Compound & Symmetry & Case & Functional & Remark & Result & measured \\
\hline
CsBa₂PI₂ & P6̄m2 & strained +2.25% in shear between [0001] and [112̄0] & LDA & - & hole eff. mass (directional harmonic avg.) 2.323 m₀; strain energy per atom 1.033 meV/atom; stress in shear 0.364 GPa & - \\
GeBi₂Te₄ & R3̄m & +1% isotropic strain within the (0001) plane & LDA & - & hole eff. mass (directional harmonic avg.) 0.048 m₀; strain energy per atom 1.534 meV/atom; average in-plane normal stress (+ tensile, − compressive) 0.771 GPa & - \\
Pb₃TeO₆ & P2₁/m & - & rev-vdW-DF2 & doubtful & hole eff. mass (directional harmonic avg.) 2.133 m₀ & - \\
Ba₃GaPO₇ & P6₃mc & - & PBE & doubtful & hole eff. mass (directional harmonic avg.) 5.994 m₀ & - \\
CdSnO₃ & C2/m & +1% isotropic strain within the (010) plane & LDA & doubtful & hole eff. mass (directional harmonic avg.) 2.651 m₀ & - \\
Cd₅MgS₆ & Cm & - & r2SCAN & - & hole eff. mass (directional harmonic avg.) 0.420 m₀ & - \\
LaScAl₂O₆ & P3̄m1 & - & PBEsol & - & hole eff. mass (directional harmonic avg.) 1.647 m₀ & - \\
ordered WSe₁.₅S₀.₅ & - & freestanding sheet, +2% in-plane biaxial strain & PW91 & doubtful & hole eff. mass (directional harmonic avg.) 0.411 m₀ & - \\
ordered In₀.₄Ga₀.₆N & C2 & under uniaxial strain of -3% in the [010] direction & PBEsol & - & hole eff. mass (directional harmonic avg.) 0.183 m₀; strain energy per atom 4.512 meV/atom & - \\
MgCdSn2O6 & R3 & +1.5% biaxial strain in the (10-10) plane & PBEsol+D3 & - & hole eff. mass (directional harmonic avg.) 2.165 m₀ & - \\
Na₃AlCSe & Ima2 & +2% isotropic strain within the (001) plane & LDA & - & hole eff. mass (directional harmonic avg.) 1.756 m₀ & - \\
CsCl-type CsAu & - & uniaxial [001] strain of +2.4%, laterally clamped & r2SCAN+D3(BJ) & - & hole eff. mass (directional harmonic avg.) 0.201 m₀; strain energy per atom 1.557 meV/atom; σ (uniaxial, tension positive) 0.548 GPa & - \\
ordered W₀.₅Mo₀.₅S₁.₅Se₀.₅ & R3m & +3% isotropic strain within the (0001) plane & GFN1-xTB (tight binding) & - & hole eff. mass (directional harmonic avg.) 1.267 m₀ & - \\
InAu7O4 & C2/m & - & r2SCAN & doubtful & hole eff. mass (directional harmonic avg.) 0.992 m₀ & - \\
ordered Ga₁.₅Al₀.₅O₃ & Cm & under uniaxial strain of -1% in the [010] direction & PBEsol & - & hole eff. mass (directional harmonic avg.) 3.140 m₀; strain energy per atom 0.999 meV/atom; σ (uniaxial, tension positive) -2.915 GPa & - \\
cubic CsO₄Cl & F4̄3m & uniaxial [110] strain of +1%, laterally clamped & LDA & doubtful & hole eff. mass (directional harmonic avg.) 2.716 m₀ & - \\
Mg₃Al₂O₆ & R3m & -1.6% isotropic strain within the (0001) plane & r2SCAN+D4 & doubtful & hole eff. mass (directional harmonic avg.) 4.303 m₀ & - \\
chalcopyrite-type ZnGeP₂ & - & under uniaxial strain of +1% in the [001] direction & PBEsol & - & hole eff. mass (directional harmonic avg.) 0.188 m₀; strain energy per atom 0.549 meV/atom; σ (uniaxial, tension positive) 0.933 GPa & unstrained ZnGeP2 (I-42d): hole mass = 0.5 m_e (260 to 430 K, transport) \\
In₂AlP₃ & I4̄m2 & - & PBE+D3(BJ) & - & hole eff. mass (directional harmonic avg.) 0.211 m₀; isotropic shear modulus μ (Hill approximation) 35.67 GPa; E_Hill 91.93 GPa; C11 129.2 GPa; C12 32.78 GPa & - \\
BiAsSe₂Te & - & freestanding sheet, +2% in-plane biaxial strain & PW91 & doubtful & hole eff. mass (directional harmonic avg.) 0.713 m₀ & - \\
Al₃PAs₂ & Imm2 & - & RPBE & - & hole eff. mass (directional harmonic avg.) 0.263 m₀ & - \\
Mg₂CdGe₃O₆ & Cm & - & r2SCAN & doubtful & hole eff. mass (directional harmonic avg.) 1.690 m₀ & - \\
YLuO3 & R3c & -0.75% uniaxial strain along [11-20] & PBEsol & doubtful & hole eff. mass (directional harmonic avg.) 2.198 m₀ & - \\
Ga3B2N5 & I-4m2 & +3% shear strain between [001] and [110] & r2SCAN & - & hole eff. mass (directional harmonic avg.) 0.516 m₀; strain energy per atom 4.719 meV/atom; stress in shear 5.588 GPa & - \\
ordered Al₀.₅Ga₀.₅P₀.₅Sb₀.₅ & Pm & - & PBE & - & hole eff. mass (directional harmonic avg.) 0.294 m₀ & - \\
Ruddlesden–Popper Ba₃Zr₂O₇ & - & strained +4.5% in shear between [110] and [001] & optB88-vdW & - & hole eff. mass (directional harmonic avg.) 1.365 m₀; strain energy per atom 5.867 meV/atom; stress in shear 2.687 GPa & - \\
ScIn₃Ga₂N₆ & Cm & - & SCAN & doubtful & hole eff. mass (directional harmonic avg.) 1.239 m₀ & - \\
Mg₂CdZn₃O₆ & P3m1 & +2% isotropic strain within the (112̄0) plane & PBE & doubtful & hole eff. mass (directional harmonic avg.) 1.147 m₀ & - \\
HfS₃ & - & freestanding sheet & PBEsol & - & hole eff. mass (directional harmonic avg.) 0.445 m₀ & - \\
ordered CuGa₀.₅Al₀.₅O₂ & C2/m & - & PBEsol & doubtful & hole eff. mass (directional harmonic avg.) 1.844 m₀ & - \\
ordered Zn₂Ge₀.₅Si₀.₅O₄ & I4̄ & under uniaxial strain of +4.5% in the [100] direction & PBE & doubtful & hole eff. mass (directional harmonic avg.) 3.017 m₀ & - \\
TiGeSi₂O₈ & P3m1 & under 20 GPa & rSCAN & - & hole eff. mass (directional harmonic avg.) 1.706 m₀ & - \\